Computed values

- alpha-quartz silica, fluorine–vacancy complex (F<sub>O</sub>–Vac<sub>Si</sub>), net charge -1 e: r2SCAN (remark: such values missed their lab check) initial-state O 1s core-level binding energy shift relative to the pristine crystal for an atom 1.9 Å from the defect center -2.42 eV, initial-state O 1s core-level binding energy shift relative to the pristine crystal for an atom 2.3 Å from the defect center 0.89 eV, initial-state O 1s core-level binding energy shift relative to the pristine crystal for an atom 2.6 Å from the defect center 0.90 eV, initial-state ΔE<sub>B</sub>(O 1s), defective minus perfect crystal, for a single atom 2.9 Å from the defect centre (lower signed value of 2 site types there) -0.74 eV, initial-state ΔE<sub>B</sub>(O 1s) w.r.t. perfect crystal (one atom at r = 2.9 Å from defect center, higher-valued of 2 site types at this r) -0.60 eV, initial-state O 1s core-level binding energy shift relative to the pristine crystal for an atom 3.3 Å from the defect center -0.62 eV
- amorphous indium gallium zinc oxide with an atomic ratio of In:Ga:Zn = 1:1:2, O atom (bonded to 1 In, 1 Ga and 2 Zn; to 1 In, 1 Ga and 1 Zn without the defect; 3.74 Å from the defect) at an O vacancy holding two H (charge 0; as two H on metals; the missing O was bonded to 2 In and 2 Zn; nearest metals Zn at 2.1 Å, Zn at 2.2 Å, In at 2.2 Å, In at 2.5 Å and Zn at 3.5 Å): r2SCAN (remark: not checked against measurements; a learned potential made the glass; with the core hole its sign may differ) initial-state chemical shift of the O 1s binding energy from its mean in the defect-free film 0.11 eV, initial-state O 1s core-level shift (CLS) from the same atom's binding energy in the pristine structure 0.30 eV
- AuAl2 [Fm-3m], interstitial H, another low site, H next to 1 Au and 2 Al, 1.56 Å from the nearest ideal Al site: r²SCAN+rVV10 on rescaled r²SCAN geometries (remark: not checked against measurements) energy relative to the most stable r2SCAN site (H with 1 Au and 2 Al neighbors) excluding zero-point energy 0.01 eV
- EtOH adsorbed on bare cubic TaN(100), distorted, coverage 0.65 per nm², intact: rev-vdW-DF2 (remark: the thin slab distorts; the surface is metastable, as it has a lower form) shortest bond from adsorbate O to surface Ta 2.23 Å
- gaseous BMe3(NMe3), name: trimethyl(trimethylamine)boron: binary-encounter-Bethe (BEB) theory on Hartree-Fock orbitals with an ωB97M-V threshold (remark: not checked against measurements) σ<sub>ion</sub> (total, electron impact, 70 eV) 21.8 Å², σ<sub>ion</sub> (total, electron impact, 100 eV) 21.2 Å², σ<sub>ion</sub> (total, electron impact, 200 eV) 16.7 Å², σ<sub>ion</sub> (total, electron impact, 500 eV) 9.74 Å², σ<sub>ion</sub> (total, electron impact, 1000 eV) 5.89 Å²
- tetragonal (P42/nmc) Hf0.5Zr0.5O2 with Ge on 6.25% of the cation sites, clamped to the polar phase's (001) plane at -1% biaxial strain, in its own lowest orientation, one quasi-random Hf15Zr15Ge2O64 cell: LDA (remark: the same calculation in r2SCAN+rVV10 missed its lab check) direction-averaged clamped-strain static permittivity 39.3, clamped static out-of-plane κ for a fourfold axis lying in the film plane 50.7, smallest principal static relative permittivity, strain-clamped 19.7, intermediate principal clamped static permittivity ε^S 45.0, largest principal static relative permittivity ε^S 53.2
- gas-phase reaction Ge(acnac)2 → Ge(acnac) + acnac, acnac: 4-methylamino-3-penten-2-onato: PBE0-D3(BJ) (remark: not checked against measurements) BDE_298 286.6 kJ/mol, ΔS<sub>rxn</sub> at 298 K and 1 bar 223 J/(mol K)
- gaseous Al(OAc)2, name: bis(acetato)aluminium: B2GP-PLYP-D3(BJ)//ωB97X-D3(BJ) (remark: not checked against measurements) vertical ionization energy 7.04 eV, adiabatic ionization energy 5.40 eV, vertical EA 0.24 eV, adiabatic electron affinity EA_ad (anion undergoes rearrangement) 1.18 eV, VDE (rearranged anion) 2.83 eV
- gaseous RuI(CO), name: carbonyliodoruthenium: ωB97M-V//ωB97X-D3(BJ) (remark: not checked against measurements; a ground state's spin is unsure) vertical ionization energy 8.48 eV, adiabatic ionization energy 8.10 eV, adiabatic electron affinity E<sub>ea</sub> 2.58 eV
- Y on Ta's site in amorphous TaN, mean over sites: r2SCAN (remark: not checked against measurements; a learned potential made the glass; some hops don't start from their lowest state; sites were chosen for an easy hop of the host's atom) binding energy to a neighboring Ta vacancy (positive = attractive) 0.89 eV
- Al2 La1 [Fd-3m], Al substituting for La in an off-center position: PBEsol + dilute-defect thermodynamics (remark: not checked against measurements) effective energy of formation of the defect at low temperature, stoichiometric crystal 1.52 eV
- gas-phase dissociative ionization e⁻ + GeH3Me → GeH3⁺ + CH3 + 2 e⁻: r²SCAN-D4//ωB97X-D3(BJ) (remark: not checked against measurements) thermochemical threshold E<sub>th</sub>(0 K) 11.22 eV